formula, system, theory, remark, ¹¹⁵In nuclear quadrupole coupling constant (C_Q) [MHz], EFG asymmetry parameter η
amorphous InGaZnO4 (a-InGaZnO4), "In atom (bonded to 6 O; 2.68 Å from the defect) at interstitial H (charge -1; as a hydroxyl; nearest metals Ga at 2.5 Å, Ga at 2.7 Å, In at 2.7 Å, Zn at 2.7 Å and Ga at 2.8 Å)", r2SCAN, "such values missed their lab check, which had only other elements; a learned potential made the glass; it may ionize in a larger cell; metals trap two of the electrons, and in HSE06 such forms are almost never as stable as charge +1; includes a lasting rearrangement of the glass", 140, 0.83